* one absorbed water molecule (undissociated or split into a hydroxyl pair) in an amorphous oxide with cation ratio In:Ga:Zn = 2:3:1, Fermi level at the conduction band minimum, against water vapour: r2SCAN (remark: a learned potential made the glass; not checked against measurements, and a related check on crystals missed; without dispersion) standard deviation over sites beside voids of the formation energy (charge 0, as two hydroxyls) 0.38 eV, standard deviation over sites beside voids of the formation energy (charge 0, as a whole molecule) 0.20 eV